| Formula | Symmetry | Case | Functional | Average lattice thermal conductivity at 300 K (BTE, r2SCAN) with the atomic mass of one element changed [W m⁻¹ K⁻¹] | Maximum directional κL at 300 K from the r2SCAN phonon Boltzmann transport equation with one element's mass modified [W m⁻¹ K⁻¹] | Lattice thermal conductivity along the least conductive direction at 300 K (BTE, r2SCAN, one element's atomic mass modified) [W m⁻¹ K⁻¹] | Lattice thermal conductivity anisotropy κ_max/κ_min at 300 K with one element's mass changed (BTE, r2SCAN) | Direction-averaged κL at 300 K without isotope scattering (r2SCAN phonon BTE, modified atomic mass for one element) [W m⁻¹ K⁻¹] | Mean fractional linewidth ⟨Γ/ω⟩ at T = 300 K from the phonon BTE (r2SCAN, one element assigned a different mass) [%] |
|---|---|---|---|---|---|---|---|---|---|
| Na4GeO4 | P-1, triclinic | temperature: 300, grain: 20, mass of: Na, mass: 133.0 | Boltzmann equation in r2SCAN, with Na's mass set to 133 | 2.03 | 2.20 | 1.87 | 1.18 | 2.03 | 3.71 |
| Zn2VN3 | Cmc21, orthorhombic | temperature: 300, grain: 20, mass of: V, mass: 180.9 | Boltzmann equation in r2SCAN, with V's mass set to 180.9 | 38.92 | 40.80 | 37.72 | 1.08 | 41.99 | 0.64 |
| Mg2Ge3O8 | C2/m | temperature: 300, mass of: Mg, mass: 74.0 | Boltzmann equation in r2SCAN, with Mg's mass set to 74 | 15.15 | 18.65 | 12.48 | 1.49 | 15.53 | 1.47 |
| Ga4GeSb2Te | I-4, tetragonal | temperature: 300, mass of: Ge, mass: 127.6 | Boltzmann equation in r2SCAN, with Ge's mass set to 127.6 | 14.55 | 15.17 | 13.32 | 1.14 | 14.96 | 0.61 |
| chalcopyrite BeSnP2 | - | temperature: 300, grain: 20, mass of: Be, mass: 118.7 | Boltzmann equation in r2SCAN+rVV10, with Be's mass set to 118.7 | 50.07 | 50.73 | 48.75 | 1.04 | 58.51 | 0.20 |
| orthorhombic CaHfO3 | - | temperature: 300, mass of: Hf, mass: 69.7 | Boltzmann equation in r2SCAN, with Hf's mass set to 69.7 | 5.69 | 5.98 | 5.20 | 1.15 | 5.74 | 2.25 |
| Rb2Zn3O4 | C2/c | temperature: 300, mass of: Rb, mass: 250.0 | Boltzmann equation in r2SCAN, with Rb's mass set to 250 | 1.93 | 2.48 | 1.64 | 1.51 | 1.97 | 2.72 |
| Ag2CdGeTe4 | I-4, tetragonal | temperature: 300, grain: 20, mass of: Ag, mass: 63.5 | Boltzmann equation in r2SCAN+rVV10, with Ag's mass set to 63.5 | 0.97 | 0.98 | 0.95 | 1.03 | 0.98 | 5.09 |